Simulation summary

WC-type molybdenum monocarbide by BEEF-vdW -> density of electronic states g(E) within roughly 0.4 eV on either side of the Fermi level 0.237 states/eV per atom
Ir3Ru [P-6m2], substitutional Cu on the Ir site (next to 12 Ir), on 1 of 27 sublattice sites by DFT (PBEsol) -> density of electronic states g(E) within roughly 0.4 eV on either side of the Fermi level 1.007 states/eV per atom
Sn8AuNiSb10 [Cmmm] by vdW-DF2 -> density of electronic states g(E) within roughly 0.4 eV on either side of the Fermi level 0.564 states/eV per atom
BiInMg2 [Pmmn], substitutional Hg on the In site, on 1 of 8 sublattice sites by WC -> density of electronic states g(E) within roughly 0.4 eV on either side of the Fermi level 0.432 states/eV per atom
Al4YLaCa2Si4 [C2/m] by DFT (r2SCAN) -> density of electronic states g(E) within roughly 0.4 eV on either side of the Fermi level 0.382 states/eV per atom, G_VRH 50.03 GPa, Young's modulus (Voigt–Reuss–Hill average) 120.9 GPa, mixing energy relative to CaLaAl2Si2 and CaYAl2Si2 in the P-3m1 structure 6.126 meV atom⁻¹, νH 0.208, longitudinal wave speed cL in a polycrystal 6.395 km/s
Al4AgAu3La2 [C222], substitutional Sn on the Al site (site 2 of 3), on 1 of 12 sublattice sites by BEEF-vdW -> density of electronic states g(E) within roughly 0.4 eV on either side of the Fermi level 0.543 states/eV per atom
Rh3IrY2Ge4 [P-4m2], neutral Ir interstitial, supercell of 30 atoms by DFT (LDA) -> density of electronic states g(E) within roughly 0.4 eV on either side of the Fermi level 0.451 states/eV per atom
Cd6S5Se [P2/m], substitutional P on the S site (site 3 of 3), on 1 of 10 sublattice sites by DFT (PBEsol) -> density of electronic states g(E) within roughly 0.4 eV on either side of the Fermi level 0.261 states/eV per atom